DFT results

* I3 Nb1 Te1 (space group P2/c), sheet, thickness of 2 layers: r2SCAN+D3(BJ) avg. NN distance rNN 2.797 Å, thickness excluding van der Waals radii 13.60 Å, average interlayer spacing 7.485 Å
* intermetallic Mo₃Ga₄ (space group Immm): DFT-HSE06 mean density of states in a window of roughly ±0.4 eV centred on EF 0.397 states/eV per atom
* HfIrGe (hafnium iridium germanide) (space group Pnma), (100) surface, 6.5 Å thick: DFT-r2SCAN avg. NN distance rNN 2.499 Å, slab thickness between the outermost nuclei 5.380 Å, shortest interatomic distance 2.406 Å
* HfTiTa₂Ge₂ (hafnium titanium tantalum germanide) (space group I4mm): DFT-r2SCAN a 3.827 Å, unit-cell edge length c 14.47 Å
* CuZn3Ga (space group Cmcm): PET-OMat-S (machine-learned potential) volume per atom 15.0 Å^3/atom
* Ga2 Hg1 Po4 (space group I-42m), (101) surface, 5.5 Å thick: PET-MAD-S 1.6 (machine-learned potential) surface energy γ 0.34 J/m2
* CsAuSe2S (space group C2/c), (001) surface, 10.6 Å film: DFT-r2SCAN E_vac − E_VBM 5.16 eV
* aluminium niobate (space group C2/c), (010) surface, 10.1 Å thick: vdW-DF3-opt2 E_vac − E_VBM 7.19 eV
* intermetallic CaPtAuAl₂ (space group P4/nmm), (100) surface, 8.6 Å thick: DFT-r2SCAN surface energy γ 1.13 J/m2
* TiCoGe₂ (titanium cobalt germanide) (space group P4/nmm), (100) surface, 7.4 Å thick: optPBE-vdW (remark: doubtful: it includes the strain energy of another functional's geometry) surface energy γ 1.65 J/m2
* Mn₂ZnC (manganese zinc carbide) (space group R3m), (11-20) surface, 7.0 Å thick: DFT-r2SCAN (remark: doubtful) surface energy γ 1.89 J/m2
* Li₂TlI₃ (lithium thallium iodide) (space group P-4m2): DFT (LDA) effective mass of electrons 0.41 m_0